Computed values

TiNiSi (space group F-43m) by PBEsol => calculated band gap 0.76 eV